amorphous hydrogenated silicon-rich nitride (SiN:H) with 13 atomic percent hydrogen (simulation cell Si$_{52}$N$_{56}$H$_{16}$), reaction Si-Si + H2 → Si-H + H-Si of one molecule with one Si-Si bond, at one 2.37 Å bond picked as typical, with the attacked Si bonded to 2 N and 2 Si, and the leaving Si to 1 H, 2 N and 1 Si at angles of 100°, 114° and 119° to the bond, in the product; r2SCAN+rVV10 (remark: the glass is a bond-switching model); r(Si_attacked···Si_leaving): 3.00 angstrom; Si···H separation of the attacked centre and the guest molecule's attacking atom: 1.55 angstrom; distance between the attacking H of the molecule and the transferred H: 2.13 angstrom; distance between the leaving-group silicon and the transferring hydrogen: 1.50 angstrom